Calculated properties

Boltzmann equation in r²SCAN+rVV10 run on SnAlLiSe4 in I-4 finished: share of the lattice thermal conductivity that is tunnelling between modes at 300 K by the Boltzmann equation in r2SCAN = 1.18 %, ratio of the best direction's lattice thermal conductivity to the worst's at 300 K by the Boltzmann equation in r2SCAN = 1.59, lattice thermal conductivity in its worst direction at 300 K by the Boltzmann equation in r2SCAN = 3.95 W/(m K), mean width of the phonons, as a share of their frequency, at 300 K by the Boltzmann equation in r2SCAN = 1.13 %, mean lattice thermal conductivity in r2SCAN with dispersion forces at 300 K = 4.72 W/(m K)
Boltzmann equation in r²SCAN+rVV10 run on SrLi4P2 in R-3m (remark: relaxed again to a volume 8% larger than its try's) finished: share of the lattice thermal conductivity that is tunnelling between modes at 300 K by the Boltzmann equation in r2SCAN = 5.52 %, ratio of the best direction's lattice thermal conductivity to the worst's at 300 K by the Boltzmann equation in r2SCAN = 1.48, lattice thermal conductivity in its worst direction at 300 K by the Boltzmann equation in r2SCAN = 3.03 W/(m K), mean width of the phonons, as a share of their frequency, at 300 K by the Boltzmann equation in r2SCAN = 2.17 %, mean lattice thermal conductivity in r2SCAN with dispersion forces at 300 K = 4 W/(m K)
Boltzmann equation in r²SCAN run on GaScO3 in P63cm finished: share of the lattice thermal conductivity that is tunnelling between modes at 300 K by the Boltzmann equation in r2SCAN = 6.24 %, ratio of the best direction's lattice thermal conductivity to the worst's at 300 K by the Boltzmann equation in r2SCAN = 1.04, lattice thermal conductivity in r2SCAN at 300 K in the worst direction = 12.85 W/(m K), mean width of the phonons, as a share of their frequency, at 300 K by the Boltzmann equation in r2SCAN = 1.74 %, mean lattice thermal conductivity at 300 K by the Boltzmann equation in r2SCAN = 13.03 W/(m K)
Boltzmann equation in r²SCAN run on GaMnCuS3 in Cm finished: share of the lattice thermal conductivity that is tunnelling between modes at 300 K by the Boltzmann equation in r2SCAN = 1.59 %, mean width of the phonons, as a share of their frequency, in r2SCAN at 300 K = 2.5 %
Boltzmann equation in r²SCAN+rVV10 run on SnBeAg2Te4 in I-42m finished: share of the lattice thermal conductivity that is tunnelling between modes at 300 K by the Boltzmann equation in r2SCAN = 4.18 %, mean width of the phonons, as a share of their frequency, in r2SCAN with dispersion forces at 300 K = 2.8 %
Boltzmann equation in r²SCAN run on zircon-type ScPO4 in I41/amd finished: share of the lattice thermal conductivity that is tunnelling between modes at 300 K by the Boltzmann equation in r2SCAN = 3.77 %, ratio of the best direction's lattice thermal conductivity to the worst's at 300 K by the Boltzmann equation in r2SCAN = 1.55, lattice thermal conductivity in r2SCAN at 300 K in the worst direction = 14.4 W/(m K), mean width of the phonons, as a share of their frequency, at 300 K by the Boltzmann equation in r2SCAN = 1.09 %, mean lattice thermal conductivity at 300 K by the Boltzmann equation in r2SCAN = 17.03 W/(m K)
Boltzmann equation in r²SCAN run on BiSc(PO4)2 in I-4m2 finished: share of the lattice thermal conductivity that is tunnelling between modes at 300 K by the Boltzmann equation in r2SCAN = 10.85 %, ratio of the best direction's lattice thermal conductivity to the worst's at 300 K by the Boltzmann equation in r2SCAN = 1.42, lattice thermal conductivity in its worst direction at 300 K by the Boltzmann equation in r2SCAN = 3.10 W/(m K), mean width of the phonons, as a share of their frequency, at 300 K by the Boltzmann equation in r2SCAN = 2.87 %, mean lattice thermal conductivity at 300 K by the Boltzmann equation in r2SCAN = 3.54 W/(m K), mean lattice thermal conductivity in r2SCAN at 300 K in grains of 20 nm = 2.17 W/(m K)
Boltzmann equation in r²SCAN+rVV10 run on ordered Mg0.75Hg0.25Se in P-43m finished: share of the lattice thermal conductivity that is tunnelling between modes at 300 K by the Boltzmann equation in r2SCAN = 3.76 %, ratio of the best direction's lattice thermal conductivity to the worst's at 300 K by the Boltzmann equation in r2SCAN = 1.00, lattice thermal conductivity in its worst direction at 300 K by the Boltzmann equation in r2SCAN = 3.09 W/(m K), mean width of the phonons, as a share of their frequency, at 300 K by the Boltzmann equation in r2SCAN = 1.80 %, mean lattice thermal conductivity in r2SCAN with dispersion forces at 300 K = 3.09 W/(m K)
Boltzmann equation in r²SCAN+rVV10 run on CaBeSn2As4 in I-4 finished: share of the lattice thermal conductivity that is tunnelling between modes at 300 K by the Boltzmann equation in r2SCAN = 4.16 %, ratio of the best direction's lattice thermal conductivity to the worst's at 300 K by the Boltzmann equation in r2SCAN = 1.33, lattice thermal conductivity in its worst direction at 300 K by the Boltzmann equation in r2SCAN = 1.66 W/(m K), mean width of the phonons, as a share of their frequency, at 300 K by the Boltzmann equation in r2SCAN = 1.93 %, mean lattice thermal conductivity in r2SCAN with dispersion forces at 300 K = 2.03 W/(m K)
Boltzmann equation in r²SCAN run on pyrite-type CdS2 finished: share of the lattice thermal conductivity that is tunnelling between modes at 300 K by the Boltzmann equation in r2SCAN = 6.59 %, ratio of the best direction's lattice thermal conductivity to the worst's at 300 K by the Boltzmann equation in r2SCAN = 1.00, lattice thermal conductivity in its worst direction at 300 K by the Boltzmann equation in r2SCAN = 2.84 W/(m K), mean width of the phonons, as a share of their frequency, at 300 K by the Boltzmann equation in r2SCAN = 4.65 %, mean lattice thermal conductivity at 300 K by the Boltzmann equation in r2SCAN = 2.84 W/(m K)
Boltzmann equation in r²SCAN run on DyPaO4 in P4/mmm finished: share of the lattice thermal conductivity that is tunnelling between modes at 300 K by the Boltzmann equation in r2SCAN = 4.00 %, ratio of the best direction's lattice thermal conductivity to the worst's at 300 K by the Boltzmann equation in r2SCAN = 1.23, lattice thermal conductivity in its worst direction at 300 K by the Boltzmann equation in r2SCAN = 9.73 W/(m K), mean width of the phonons, as a share of their frequency, in r2SCAN at 300 K = 2.5 %, mean lattice thermal conductivity at 300 K by the Boltzmann equation in r2SCAN = 11.24 W/(m K)
Boltzmann equation in r²SCAN run on RhLiS2 in P-3m1 finished: share of the lattice thermal conductivity that is tunnelling between modes at 300 K by the Boltzmann equation in r2SCAN = 1.61 %, ratio of the best direction's lattice thermal conductivity to the worst's at 300 K by the Boltzmann equation in r2SCAN = 8.12, lattice thermal conductivity in its worst direction at 300 K by the Boltzmann equation in r2SCAN = 1.79 W/(m K), mean width of the phonons, as a share of their frequency, in r2SCAN at 300 K = 2.4 %, mean lattice thermal conductivity at 300 K by the Boltzmann equation in r2SCAN = 10.31 W/(m K)
Boltzmann equation in r²SCAN run on Cs2Pd3Se4 in Fmmm finished: share of the lattice thermal conductivity that is tunnelling between modes at 300 K by the Boltzmann equation in r2SCAN = 3.94 %, ratio of the lattice thermal conductivity in r2SCAN at 300 K in the best direction to that in the worst = 7.23, lattice thermal conductivity in r2SCAN at 300 K in the worst direction = 0.31 W/(m K), mean width of the phonons, as a share of their frequency, in r2SCAN at 300 K = 1.5 %, mean lattice thermal conductivity at 300 K by the Boltzmann equation in r2SCAN = 1.54 W/(m K)
Boltzmann equation in r²SCAN+rVV10 run on AlAgSiTe4 in I-4 finished: share of the lattice thermal conductivity that is tunnelling between modes at 300 K by the Boltzmann equation in r2SCAN = 1.91 %, ratio of the best direction's lattice thermal conductivity to the worst's at 300 K by the Boltzmann equation in r2SCAN = 1.01, lattice thermal conductivity in its worst direction at 300 K by the Boltzmann equation in r2SCAN = 2.50 W/(m K), mean width of the phonons, as a share of their frequency, at 300 K by the Boltzmann equation in r2SCAN = 1.32 %, mean lattice thermal conductivity in r2SCAN with dispersion forces at 300 K = 2.5 W/(m K)
Boltzmann equation in r²SCAN+rVV10 run on ScSbS3 in P21/m finished: share of the lattice thermal conductivity that is tunnelling between modes at 300 K by the Boltzmann equation in r2SCAN = 3.67 %, ratio of the best direction's lattice thermal conductivity to the worst's at 300 K by the Boltzmann equation in r2SCAN = 6.65, lattice thermal conductivity in r2SCAN with dispersion forces at 300 K in the worst direction = 1.31 W/(m K), mean width of the phonons, as a share of their frequency, in r2SCAN with dispersion forces at 300 K = 1.7 %, mean lattice thermal conductivity at 300 K by the Boltzmann equation in r2SCAN = 5.21 W/(m K)
Boltzmann equation in r²SCAN run on Nb2BaO6 in Pbam finished: share of the lattice thermal conductivity that is tunnelling between modes at 300 K by the Boltzmann equation in r2SCAN = 17.13 %, ratio of the best direction's lattice thermal conductivity to the worst's at 300 K by the Boltzmann equation in r2SCAN = 3.64, lattice thermal conductivity in its worst direction at 300 K by the Boltzmann equation in r2SCAN = 1.89 W/(m K), mean width of the phonons, as a share of their frequency, at 300 K by the Boltzmann equation in r2SCAN = 4.08 %, mean lattice thermal conductivity at 300 K by the Boltzmann equation in r2SCAN = 3.65 W/(m K), mean lattice thermal conductivity in r2SCAN at 300 K in grains of 20 nm = 2.72 W/(m K)
Boltzmann equation in r²SCAN run on AlMg2AgTe4 in I-42m finished: share of the lattice thermal conductivity that is tunnelling between modes at 300 K by the Boltzmann equation in r2SCAN = 2.42 %, ratio of the best direction's lattice thermal conductivity to the worst's at 300 K by the Boltzmann equation in r2SCAN = 1.01, lattice thermal conductivity in its worst direction at 300 K by the Boltzmann equation in r2SCAN = 2.93 W/(m K), mean width of the phonons, as a share of their frequency, at 300 K by the Boltzmann equation in r2SCAN = 1.52 %, mean lattice thermal conductivity at 300 K by the Boltzmann equation in r2SCAN = 2.94 W/(m K), mean lattice thermal conductivity in r2SCAN at 300 K in grains of 20 nm = 0.863 W/(m K)
Boltzmann equation in r²SCAN+rVV10 run on SnCs3Te3 in C2/c finished: share of the lattice thermal conductivity that is tunnelling between modes at 300 K by the Boltzmann equation in r2SCAN = 49.00 %, ratio of the best direction's lattice thermal conductivity to the worst's at 300 K by the Boltzmann equation in r2SCAN = 1.62, lattice thermal conductivity in its worst direction at 300 K by the Boltzmann equation in r2SCAN = 0.21 W/(m K), mean width of the phonons, as a share of their frequency, at 300 K by the Boltzmann equation in r2SCAN = 4.80 %, mean lattice thermal conductivity in r2SCAN with dispersion forces at 300 K = 0.25 W/(m K)
Boltzmann equation in r²SCAN+rVV10 run on Mg5CaSb4 in P-3m1 finished: share of the lattice thermal conductivity that is tunnelling between modes at 300 K by the Boltzmann equation in r2SCAN = 8.82 %, ratio of the best direction's lattice thermal conductivity to the worst's at 300 K by the Boltzmann equation in r2SCAN = 1.04, lattice thermal conductivity in its worst direction at 300 K by the Boltzmann equation in r2SCAN = 1.78 W/(m K), mean width of the phonons, as a share of their frequency, at 300 K by the Boltzmann equation in r2SCAN = 3.73 %, mean lattice thermal conductivity at 300 K by the Boltzmann equation in r2SCAN = 1.81 W/(m K)
Boltzmann equation in r²SCAN run on PbK2O3 in Cmc21 finished: share of the lattice thermal conductivity that is tunnelling between modes at 300 K by the Boltzmann equation in r2SCAN = 14.87 %, ratio of the best direction's lattice thermal conductivity to the worst's at 300 K by the Boltzmann equation in r2SCAN = 2.15, lattice thermal conductivity in its worst direction at 300 K by the Boltzmann equation in r2SCAN = 1.21 W/(m K), mean width of the phonons, as a share of their frequency, at 300 K by the Boltzmann equation in r2SCAN = 4.80 %, mean lattice thermal conductivity in r2SCAN at 300 K = 1.7 W/(m K)
Boltzmann equation in r²SCAN run on HgZnSi2P4 in I-4 finished: share of the lattice thermal conductivity that is tunnelling between modes at 300 K by the Boltzmann equation in r2SCAN = 1.00 %, ratio of the best direction's lattice thermal conductivity to the worst's at 300 K by the Boltzmann equation in r2SCAN = 1.12, lattice thermal conductivity in its worst direction at 300 K by the Boltzmann equation in r2SCAN = 7.92 W/(m K), mean width of the phonons, as a share of their frequency, at 300 K by the Boltzmann equation in r2SCAN = 1.00 %, mean lattice thermal conductivity in r2SCAN at 300 K = 8.5 W/(m K)
Boltzmann equation in r²SCAN run on YAs5O14 in Pnma finished: share of the lattice thermal conductivity that is tunnelling between modes at 300 K by the Boltzmann equation in r2SCAN = 47.56 %, mean width of the phonons, as a share of their frequency, in r2SCAN at 300 K = 3.9 %
Boltzmann equation in r²SCAN run on LiBiPd2O4 in P4/nmm finished: share of the lattice thermal conductivity that is tunnelling between modes at 300 K by the Boltzmann equation in r2SCAN = 1.35 %, ratio of the best direction's lattice thermal conductivity to the worst's at 300 K by the Boltzmann equation in r2SCAN = 2.23, lattice thermal conductivity in its worst direction at 300 K by the Boltzmann equation in r2SCAN = 7.16 W/(m K), mean width of the phonons, as a share of their frequency, at 300 K by the Boltzmann equation in r2SCAN = 0.76 %, mean lattice thermal conductivity at 300 K by the Boltzmann equation in r2SCAN = 13.06 W/(m K)
Boltzmann equation in r²SCAN+rVV10 run on CdInSbTe in R3m finished: share of the lattice thermal conductivity that is tunnelling between modes at 300 K by the Boltzmann equation in r2SCAN = 1.08 %, ratio of the best direction's lattice thermal conductivity to the worst's at 300 K by the Boltzmann equation in r2SCAN = 1.07, lattice thermal conductivity in its worst direction at 300 K by the Boltzmann equation in r2SCAN = 5.07 W/(m K), mean width of the phonons, as a share of their frequency, at 300 K by the Boltzmann equation in r2SCAN = 1.89 %, mean lattice thermal conductivity at 300 K by the Boltzmann equation in r2SCAN = 5.30 W/(m K)